* Ti4InSnC2 in P-6m2, Al substituting for In, 1 in 4: r2SCAN meta-GGA substitution energy 0.1 eV
* HfZr$_2$S$_6$, Ta$_{\mathrm{Hf}}$ center in a sheet, 1 in 4: r2SCAN meta-GGA (remark: doubtful) work function 5.2 eV
* stannite-type Cu$_2$ZnSnS$_4$, Ru$_{\mathrm{Zn}}$ center, 1 in 5: DFT (PBEsol) calculated gap between filled and empty levels 0.000 eV
* MgZn2Te3 in Cc, (010) surface, 19.8 Å film: HSE12s calculated band gap 2.7 eV
* TiPt$_5$ (100) in Cmmm, No. 65, 9.7 Å film: r2SCAN meta-GGA mean distance to the nearest neighbour 2.667 Å, distance between the film's outermost nuclei 7.664 Å, shortest distance between two atoms 2.603 Å
* Zr$_4$Ta$_2$SiC$_4$ in C2/m, No. 12: DFT (PBEsol) bulk modulus 188 GPa
* Si in Ia-3, Mo substituting for Si, 1 in 64: r²SCANh (remark: doubtful: a hybrid seldom loses a moment, so this one has probably kept a false state from its start) calculated widest gap near the Fermi level 0.339 eV, calculated gap between filled and empty levels 0.339 eV, net spin moment of the cell 0.000 μB, largest spin moment on one atom 1.039 μB; vs measured: undoped Si (BC8, Ia-3): band gap 0.03 eV (direct)
* YCu4Ga8 in C2/m, Pd substituting for Cu, 1 in 8: DFT (PBEsol) density of states within about 0.4 eV of the Fermi level 0.291 states/eV per atom